Calculated properties

DFT-PBEsol predicts that As1 Ca1 K1 in No. 129 has a V/N of 33 Å3/atom. DFT (r2SCAN) predicts that orthorhombic strontium zirconium oxide in No. 62 (+1% biaxial strain in the (001) plane) has an E_strain of 2.424 meV/atom and an average of the two in-plane principal stresses (tension taken as positive) of 2.768 GPa. DFT-PBEsol predicts that Pt1 Ta2 V1 in No. 123 has a lowest zone-centre optic mode frequency (negative when imaginary) of 106.0 cm^-1. DFT-PBEsol gives Ga2 Ir1 Li1 in No. 225 (remark: without LO-TO splitting) a highest optical phonon frequency at Γ of 384 cm^-1. DFT-PBEsol predicts that Al1 Ga2 In1 S6 in No. 8 has a ΔE_f of -0.7 eV per atom. DFT (r2SCAN) predicts that Al1 Ga1 S4 Sr1 in No. 23 has a max. Γ phonon freq. (computed cell) of 476.2 cm^-1 and a SrAl₂S₄–SrGa₂S₄ mixing energy (I422 endmembers as reference) of 1.291 meV/atom. DFT (r2SCAN) gives Fe3 Ni1 Zr8 in No. 89 a lowest zone-centre optic mode frequency (negative when imaginary) of 79.77 cm^-1. DFT-PBEsol predicts that Si5Se7 in C2/m has a lowest zone-centre optic mode frequency (negative when imaginary) of 33.27 cm^-1.